{"formula": "Lu1 Ni1", "sg": "Pnma, #62", "xc": "MACE-MPA-0 (a learned potential that was trained on PBE), at its own relaxed structure and not DFT's", "volume [Å3/atom]": 18.8}